1. bare iridium (111) substrate, band of the Ir-C stretch of CH2 bonded to C and Ir (one mode per cell) at the reacting site after the step ZnEt2 → ZnEt* + Et*, 1.0 nm² supercell: GGA-PBEsol (remark: the product may have lower forms) average length of the bonds undergoing the stretching vibration 2.118 Å
2. wurtzite OZn (space group No. 186), S_O-V_O, total magnetic moment 0 μB for q = +2 and 1 μB for q = +1, metastable configuration at q = +1: DD-r2SCAN (remark: one charge is never the lowest (negative U); from an extrapolated curve; such values missed their lab check) lattice relaxation energy in charge state +1, starting from the relaxed structure of charge state +2 1.18 eV, HR factor, q = +1, starting at the q = +2 geometry 65
3. GaAlSb2 (space group P-4m2), Be on Al's site, an ordered alloy: r2SCAN+rVV10 Q_Bader(Be), q = -1 1.48 e
4. amorphous ternary oxide containing indium and gallium in a mole ratio of 1 to 1, O atom (bonded to 1 In and 2 Ga; 3.09 Å from the defect) at an O vacancy holding one H (charge +1; as H on metal; the missing O was bonded to 3 Ga; nearest metals Ga at 1.7 Å, Ga at 2.0 Å, Ga at 2.3 Å, Ga at 3.3 Å and In at 3.5 Å): r²SCAN (remark: such values missed their lab check; a learned potential made the glass) ¹⁷O C_Q 5.30 MHz, EFG asymmetry parameter η 0.62
5. Ta(110) with 0.8 Br per nm² on its terrace, etch step *TaBr + *Br → TaBr2(g) (the Ta is an adatom, and takes Br from the terrace), 1.23 nm² cell: RPBE//r2SCAN+rVV10 (remark: not checked against measurements; its electronic state is in doubt; the open-shell product is less sure) ΔE_rxn (to separated products) 4.70 eV
6. near-interfacial P_Si defect with H incorporated in SiO₂-on-Si(001), located in Si, interface 1 at a distance of 2.7 Å: HSE (remark: one site in one model; one charge is only metastable; includes a wider rearrangement of the stack; its depth differs with its charge; this method missed its lab check) thermodynamic transition level ε(+2/0) relative to the Si valence band maximum -0.58 eV, thermodynamic transition level ε(+1/0) relative to the Si valence band maximum -1.50 eV
7. a Ga dangling bond (backed by three N) near the interface of Si3N4 on the polar faces of GaN, 0.6 Å into the GaN from interface 1, the Ga face, (0001), of GaN against Si3N4, total charge 0, reaction: Ga• + HF → Ga-F + H: r2SCAN+rVV10 (remark: one path at one site in one model; the released atom ends up bonded, not free; an end point may not be fully relaxed; not checked against measurements) formation energy of the initial state from the neutral dangling bond and gas-phase HF 0.37 eV
8. N(CH₃)₂ adsorbed on the (100) face of CoSi terminated by both cobalt and silicon and already bearing 12.8 silicon adatoms per square nanometer, 1.17 nm² surface supercell: rev-vdW-DF2 (remark: this method missed its lab check on clean surfaces) E_f [CH₄(g)/NH₃(g)/H₂(g) reference] 0.83 eV, change in adsorbate binding energy from the clean surface (positive = weakened, negative = strengthened) 0.08 eV
9. AlN (wurtzite), Mg content 16.7% and Hf content 16.7% of cation sites, film orientation (0001), biaxial strain +1%, one Al₃₂Mg₈Hf₈N₄₈ SQS, switching path: uniform, via layered hexagonal: HSE06 on r2SCAN+rVV10 geometries (remark: not checked against measurements) switching barrier E_b 195.8 meV per formula unit
10. AlN(101̄0) slab with a single H adsorbed on every top-layer N and a single NH₂ on every top-layer Al, band of the rock of NH2 bonded to Al (6 modes per cell) at the reacting site before the step N-H* + MoO2Cl2 → N-MoO2Cl* + HCl, 0.9 nm² supercell: r2SCAN+rVV10 relative contribution of the named vibration to the band 68 %
11. (2×1)-reconstructed Si(100) carrying one F on every dimer atom, etch step (*Si)2SiF2 + Cl(g) → (*Si)SiClF2 + *Si• (Cl• breaking the Si-Si back bond; once the site has reacted with 1 F2), surface unit cell of 1.18 nm²: RPBE//r2SCAN+rVV10 (remark: not checked against measurements; the path was followed in a higher electronic state; without the halogen atom's spin-orbit coupling) reaction energy from the separated reactants to the product -1.56 eV
12. otherwise bare AlSb(110), reaction H* + H* → H2(g) (recombinative desorption) at two top atoms that face each other across a trough (Al-H and Sb-H), surface cell area 1.61 nm²: HSE06-D3(BJ)//r2SCAN+rVV10 (remark: not checked against measurements) reaction energy with products at infinite separation -0.24 eV, ΔE(ads. products), pre-desorption reaction energy -0.37 eV, energy cost of desorbing the gaseous product from the surface 0.13 eV
13. Mo₃Si (space group No. 223), W hopping between interstitial positions: r²SCAN (remark: not checked against measurements) E_m (3D) 1.52 eV, highest saddle-point energy along the W diffusion path relative to bulk W 9.37 eV, energy of the true interstitial relative to the lowest-energy configuration, in which it occupies a host site 0.81 eV, migration barrier for purely interstitial diffusion, without occupying a host lattice site 1.07 eV
14. Bi₃SbTe₆ (space group No. 166), Taᵢ center, ordered alloy, under the most favorable growth conditions for the defect, Δμ_Ta = -0.84 eV relative to the elemental phase: r2SCAN+rVV10 with HSE06 band edges (remark: a lower state may be missing; an unsure finite-size correction; not checked against measurements) E_form at the VBM (q = +5) 1.05 eV
15. gas-phase reaction of Ir(Me-amd)(CO)₂ with N₂H₄ by oxidative addition to form Ir(Me-amd)(NH₂)₂(CO)₂, Me-amd: N,N'-dimethylacetamidinate: PW6B95-D3(BJ)//ωB97X-D3(BJ) (remark: the same calculation in ωB97M-V missed its lab check on transition metals' reaction enthalpies) enthalpy change of the reaction at 298 K -38.3 kJ mol⁻¹
16. pre-reactive complex for the protonolysis reaction Ta(CH₃O)₄(OH) + H₂O → Ta(CH₃O)₃(OH)₂ + CH₃OH in the gas phase, S = 0: ωB97X-D3(BJ) scissile Ta–O bond distance 1.92 Å, Mayer bond order of the Ta–O bond broken in the reaction 1.07, scissile H–O bond distance 0.97 Å, Mayer bond order of the H–O bond broken in the reaction 0.96, Ta–O distance (bond formed in the reaction) 2.40 Å, Ta-O Mayer bond order (bond formed by the reaction) 0.34
17. a-InGaZnO₄ (cooling rate 3 K/ps), In atom (bonded to 5 O; 3.16 Å from the defect) at an O vacancy (charge +2; the missing O was bonded to 1 In and 1 Ga; nearest metals In at 2.3 Å, Zn at 2.9 Å, Ga at 3.1 Å, In at 3.2 Å and In at 3.3 Å): r²SCAN (remark: such values missed their lab check, which had only other elements; a learned potential made the glass; includes a lasting rearrangement of the glass) C_Q(¹¹⁵In) 235 MHz, EFG asymmetry parameter η 0.58
18. bare β-Ga₂O₃(010), ordered monolayer of the alcohol C4H10O (R-OH → RO* + H*, R = butyl, H* on a surface anion): optB88-vdW on rev-vdW-DF2 geometries (remark: not checked against measurements; the uncoated surface has a lower, rebuilt form; a small difference, which magnifies errors; at one density or more, includes a rearrangement of the surface) ΔE_rxn per additional molecule for a coverage change from 1.46 to 2.91 nm⁻² (exothermic if negative) -1.9 eV, ΔE_rxn per additional molecule for a coverage change from 2.91 to 4.37 nm⁻² (exothermic if negative) -2.0 eV
19. the aqueous cleavage of the Ta-O bond of TaO(OH)2-OTaO(OH)2 (a cluster model of Ta2O5) by H3PO4, no further explicit waters, etchant at 1 mol/L, a path on which the metal first binds the new group: PBE0-D3(BJ)/SMD//B3LYP-D4 (remark: this method missed its lab check; includes the metal's uptake of water; the metal may hold too few waters; forms with a further bridge, which can be much lower, were left out) ΔG(separated reactants → reactant complex) at 25 °C -24.4 kJ mol⁻¹, Gibbs free energy of the first transition state (Ta-O bond formation) relative to the separated reactants at 25 °C -17.7 kJ mol⁻¹, free energy of intermediate 1 (bond not yet cleaved, new ligand other than water bound to the metal) at 25 °C with respect to the separated reactants -57.2 kJ mol⁻¹, Gibbs free energy of TS2 (Ta–O bond formation) relative to the separated reactants at 25 °C -40.1 kJ mol⁻¹, Gibbs energy of the 2nd intermediate with respect to the infinitely separated reactants at 25 °C (bond retained, new group other than water coordinated to the metal) -74.8 kJ mol⁻¹, ΔG(TS3, Ta–O cleavage) vs. separated reactants at 25 °C -13.3 kJ mol⁻¹
20. ligand-exchange pathway from AlHF₂ + SiH₄ to AlH₂F + SiH₃F in the gas phase: ωB97M-V//ωB97X-D3(BJ) (remark: not checked against measurements; the saddle lies below the separated products) ΔH‡ (298 K, singlet path, vs. separated reactants) 48.4 kJ mol⁻¹
21. hydroxylated α-Al2O3(0001), with 15.3 bridging OH per nm², reaction O-Al(iBu)2* + H2O → O-Al(iBu)(OH)* + isobutane (co-reactant's ligand exchange; following O-H* + Al(iBu)3 → O-Al(iBu)2* + isobutane; the grafted Al is bonded to one O and one OH of the surface), 1.37 nm² cell: r2SCAN+rVV10 TS bond length of the new H-C bond 1.61 Å, TS bond length of the new Al-O bond 2.08 Å, TS bond length of the scissile O-H bond 1.10 Å, TS bond length of the scissile Al-C bond 2.19 Å, lower bound on the magnitude of the unstable-mode frequency at the transition state 513 cm⁻¹
22. initially clean monoclinic WO₃(001) with 3.7 HBr per nm² adsorbed, surface unit cell of 1.08 nm²: r2SCAN+rVV10 (remark: from a provisional projection) baseline mean ICOHP per surviving W–O back bond, prior to modification, surface W that goes on to bond 1 added Br -7.78 eV, mean ICOHP of remaining tungsten–oxygen back bonds after the modification at surface W attached to 1 added Br -7.25 eV
23. bare monoclinic ZrO2(001), ordered monolayer of the carboxylic acid C7H6O2 (R-COOH → RCOO* + H*, R = phenyl, H* on a surface anion), 2.48 molecules per nm², 2 per cell: optB88-vdW on rev-vdW-DF2 geometries (remark: this kind of calculation missed its lab check; such changes were mostly too negative; the surface may rebuild to a lower form; includes a rearrangement of the surface) work function change upon coating (vacuum level shift, no band bending) -1.82 eV
24. AlMe2(OiPr) adsorbed on amorphous HfO2 with 6.7 F per nm², not dissociated, surface concentration 0.84E14 cm-2: HSE06-D3//r2SCAN+rVV10 (remark: not checked against measurements; one small patch, and a learned potential made the glass; counts from the monomer, though the vapour can be largely dimers; the surface is metastable, as it has a lower form) E_slab+ads − E_slab − E_ads,free -2.96 eV
25. HfZrO4 (space group Pc), Ta on Hf's site next to interstitial H, polar orthorhombic phase, Hf and Zr in alternate (001) planes, charge +1, spin 1/2, about C1 symmetry, nucleus: H with 1 O at 0.98 Å, 1 Zr at 2.42 Å and 1 Hf at 2.44 Å, part of the defect, 2.74 Å from the atom with the most spin: PBEsol on HSE06 geometries (remark: this charge is never the stable one) ¹H Fermi contact coupling 3.95 MHz, ¹H anisotropic hyperfine constant b (A∥ = a + 2b) 4.08 MHz, net unpaired spin inside the atomic Voronoi polyhedron 0.022 electrons
26. BP (space group F-43m), Ge on P's site at the P core of the 30° Shockley partial, Burgers vector 1/6⟨112⟩, line along ⟨110⟩, glide plane (111), core structure: glide set, with its core atoms paired along the line, one defect per 12.8 Å of line: r²SCAN (remark: this method missed its lab check in Si; includes the potential of a charged line, which depends on the cell) defect–dislocation interaction energy, attraction counted as positive, Fermi energy 0.15 eV above the valence band edge 0.92 eV, defect–dislocation interaction energy, attraction counted as positive, Fermi energy 1.15 eV above the valence band edge 0.92 eV
27. hexagonal GaN, Be_Ga-Zn_Ga, charge -1, spin 1/2, about C1 symmetry, nucleus: Ga with 4 N at 1.95 to 1.97 Å, 4.59 Å from the atom with the most spin: DD-PBE0 on HSE06 geometries (remark: the isotropic part lacks core polarization) gallium-69 contact hyperfine constant 3.11 MHz, anisotropic part (A∥ − a_iso)/2 of the ⁶⁹Ga hyperfine interaction 4.74 MHz
28. a-In–Ga–Zn–O with cation ratio In:Ga:Zn = 1:3:2, Ga atom (with a share of the trapped electrons; neighbours O at 1.87, 1.88 and 1.92 Å; nearest metal Ga at 2.39 Å; 1.69 Å from the defect) at an O vacancy (charge 0; the missing O was bonded to 2 Ga and 1 Zn; nearest metals Ga at 1.7 Å, Ga at 1.7 Å, Zn at 2.8 Å, Ga at 3.2 Å and Ga at 3.3 Å): LAK on r2SCAN geometries (remark: such values missed their lab check; a learned potential made the glass) gallium-71 quadrupolar coupling C_Q -23.1 MHz, EFG asymmetry parameter η 0.06
29. ordered AlSb₀.₁₂₅As₀.₈₇₅ (space group No. 216), N_Sb center, ordered alloy: r2SCAN with HSE06 band edges only stable charge state q 0.00 e
30. F-43m AlP host with silicon incorporated at 1.56% of the aluminum lattice positions (3.8×10²⁰ cm⁻³), neutral dopants in a periodic supercell, undoped r2SCAN lattice parameters, without SOC: TASK on r2SCAN geometries (remark: the same calculation in HSE06 missed its lab check) Fermi level with the valence band maximum set to zero 2.672 eV, electron optical effective mass 0.387 m_0, unscreened plasma energy ħω_p 1.16 eV
31. [Ga(H₂O)₆]³⁺(aq) + C₇H₄O₃²⁻(aq) ⇌ [Ga(C₇H₄O₃)(H₂O)₄]⁺(aq) + 2 H₂O, ligand, in any protonation state: salicylate: ωB97M-V/C-PCM//B3LYP-D4 with no outer waters (remark: the same calculation in ωB97M-V/SMD missed its lab check) log10 of the association constant at 25 °C 49.3
32. gaseous AlH(OMe), name: hydrido(methoxo)aluminium: G0W0@ωB97X-D3(BJ)//ωB97X-D3(BJ) (remark: not checked against measurements) binding energy of occupied level 1, counted from the highest, with levels of like energy grouped 8.0 eV, binding energy of occupied level 2, counted from the highest, with levels of like energy grouped 11.1 eV, binding energy of occupied level 3, counted from the highest, with levels of like energy grouped 11.5 eV, binding energy of occupied level 4, counted from the highest, with levels of like energy grouped 12.1 eV, binding energy of occupied level 5, counted from the highest, with levels of like energy grouped 12.9 eV, binding energy of occupied level 6, counted from the highest, with levels of like energy grouped 15.5 eV